| Formula | Symmetry | Functional | Remark | E<sub>f</sub> [eV/atom] |
|---|---|---|---|---|
| S<sub>2</sub>SeSn<sub>2</sub>Te | P3m1 | PET-OMat-S (machine-learned potential) | doubtful: it includes the strain energy of another functional's geometry | -0.2 |